TiN(001)/m-HfO$_2$(010)/TiN(001) stack with 7.5 extra O atoms per nm², Ti atom (bonded to 5 N at 1.91 to 2.09 Å; 2.1 Å from the defect's centre; 0.4 Å into the electrode from the electrode's outer plane) at an O vacancy (1.6 Å into the monoclinic HfO2(010) from the electrode's outer plane) in a stack by r²SCAN (remark: one small model of the interface; a lower structure may be missing) => q$_{Bader}$(Ti) in the ground state 1.90 e
bare TiN(100), surface Ti atom (bonded to 5 N, and to N of the adsorbate; 0.1 Å below the adsorbate-free surface's top heavy atom) beside intact adsorbed 1,2,4-triazole, coverage 0.86 per nm² by r2SCAN on r2SCAN+rVV10 geometries => ground-state q$_{Bader}$(Ti) 1.86 e, atoms-in-molecules (AIM) charge on Ti with the core vacancy present and its charge counted 1.49 e
pristine C54 TiSi$_2$(001), surface Ti atom (bonded to 8 Si, and to O of the adsorbate; level with the adsorbate-free surface's top heavy atom; one of 2 alike) beside intact adsorbed HCOOH, adsorbed at a surface density of 0.64 × 10¹⁴ per cm² by r2SCAN on r2SCAN+rVV10 geometries (remark: the thin slab distorts; the surface is metastable, as it has a lower form) => ground-state q$_{Bader}$(Ti) 1.29 e, atoms-in-molecules (AIM) charge on Ti with the core vacancy present and its charge counted 0.89 e, initial-state Ti 2p3/2 CLS range over like atoms (max − min) 0.07 eV
Si$_3$N$_4$(0001) (β phase, NH$_2$: 6.0 nm⁻², NH: 6.0 nm⁻²), Ti atom (in C9H21O3Ti; bonded to 3 O, and to N of the surface) of the adsorbed product of the step N-H* + Ti(OiPr)4 → N-Ti(OiPr)3* + iPrOH, adsorbed at a surface density of 0.67 × 10¹⁴ per cm² by r2SCAN on r2SCAN+rVV10 geometries (remark: the product may have lower forms) => ground-state q$_{Bader}$(Ti) 2.19 e
NiAl [Pm$\bar{3}$m], Ti_Ni at the (112) APB, fault vector 1/2[11$\bar{1}$] by r²SCAN => Bader charge on Ti at the site closest to the fault plane 1.08 e, shortest interatomic distance from Ti at the site adjacent to the fault plane (closest site) 2.456 Å, Bader charge of Ti far from the fault 0.84 e, nearest-neighbor distance of Ti far from the fault 2.585 Å, relaxation volume at a bulk-like site far from the fault plane 9.5 Å^3
bare (101) surface of anatase TiO$_2$, surface Ti atom (bonded to 5 O, and to Cl of the adsorbate; 0.6 Å below the adsorbate-free surface's top heavy atom) beside the adsorbed product of the step MoO2Cl2 → MoO2Cl* + Cl*, adsorbed at a surface density of 0.86 × 10¹⁴ per cm² by r2SCAN on r2SCAN+rVV10 geometries (remark: the product may have lower forms) => ground-state q$_{Bader}$(Ti) 2.27 e, atoms-in-molecules (AIM) charge on Ti with the core vacancy present and its charge counted 2.05 e
metal-insulator-metal stack of amorphous HfO$_2$ and amorphous SiO$_2$ with TiN(001) electrodes (oxygen excess of 1.7 nm⁻²), Ti atom (bonded to 1 O at 1.85 Å and 5 N at 2.12 to 2.25 Å; in the electrode's outer plane against the amorphous SiO2) in a stack by r²SCAN (remark: one small model of the interface) => q$_{Bader}$(Ti) in the ground state 2.07 e
Ti on Ta's site in amorphous TaC, mean over sites by r²SCAN (remark: a learned potential made the glass) => Bader effective charge of Ti, positive for electron loss 1.53 e, V$_B$(Ti) 9.9 Å^3, local magnetic moment of Ti 0.0 μB, distance from Ti to its nearest neighbor 2.15 Å
TiN(001)–amorphous Al$_2$O$_3$–TiN(001) junction with O added at an areal density of 5.2 nm⁻², Ti atom (bonded to 2 O at 1.87 to 2.19 Å and 4 N at 2.05 to 2.21 Å; bonded to the added O; in the electrode's outer plane) at O on N's site (in the electrode's outer plane) in a stack by r²SCAN (remark: one small model of the interface; the stack has a lower, rebuilt form) => q$_{Bader}$(Ti) in the ground state 2.08 e
one Ti atom adsorbed on 2% biaxially tensile-strained free-standing pristine monolayer h-BN, at its final position after adsorption by r2SCAN+rVV10 => Bader effective charge of Ti, positive for electron loss 0.41 e, Hirshfeld magnetic moment of Ti 3.19 μB, total spin moment M$_{tot}$ 4 μB, closest Ti–N distance 2.48 Å, closest Ti–B distance 2.50 Å
one Ti atom on free-standing graphene with a six-atom hole (one ring), where it lands by r2SCAN+rVV10 => Bader effective charge of Ti, positive for electron loss 1.62 e, Hirshfeld magnetic moment of Ti 1.16 μB, total spin moment M$_{tot}$ 1.04 μB, closest Ti–C distance 2.23 Å
an extra Ti atom in amorphous W36Si14N50, relaxed from the largest voids, mean over sites by r²SCAN (remark: a learned potential made the glass) => q$_{Bader}$(Ti) at the energy minimum 1.78 e, atoms-in-molecules (AIM) volume of Ti at its stable site 9.6 Å^3, magnetic moment of Ti at rest 0.0 μB, d$_{NN}$ of Ti at its relaxed site 1.98 Å